Simulation summary

| Crystal | Space group | Theory | Remark | Bulk over shear modulus | Longitudinal sound speed [km/s] | Transverse sound speed [km/s] | Mean sound speed [km/s] | Debye temperature [K] | Minimum lattice thermal conductivity [W/(m K)] |
|---|---|---|---|---|---|---|---|---|---|
| Gd3Sn7 | Cmmm, #65 | r²SCAN | metallic, and in good metals electrons carry most of the heat | 1.78 | 3.63 | 2.06 | 2.29 | 229 | 0.49 |